First-principles data

HfCl4 adsorbed on a full inhibitor layer of benzenethiol (bound by PhSH → C6H5* + S* + ½ H2; 1.9 per nm²), less one molecule per cell, on Ru(0001) (clean surface) (1.57 nm² cell) was studied in r2SCAN+rVV10, where its shortest distance from the molecule's Cl to the surface's Ru equals 2.47 Å, its shortest distance from the molecule's Hf to the surface's Ru equals 2.54 Å, its height of the precursor's Hf above the undisturbed layer's top heavy atom equals 0.1 Å and its net Bader charge of the adsorbed molecule equals -0.41 e.

Within r2SCAN+rVV10, HfCl4 adsorbed on a full inhibitor layer of acetylacetone (enol) (bound by Hacac + OH* → C5H7O2* + H2O; 2.5 per nm²), less one molecule per cell, on disordered RuO2 layer on Ru(0001), with 3.8 OH per nm² (a model of ruthenium's native oxide) (1.57 nm² cell) (remark: one patch of a glass that a learned potential made) is found to have a shortest distance from the molecule's Cl to the surface's Ru of 2.40 Å, a shortest distance from the molecule's Hf to the surface's O of 2.10 Å, a height of the precursor's Hf above the undisturbed layer's top heavy atom of -2.6 Å and a net Bader charge of the adsorbed molecule of 0.06 e.